Task: estimate the LDA result for Re5V3 (P4/mmm, #123).
Answer: electronic density of states near the Fermi level (within about 0.2 eV) 0.793 states/eV per atom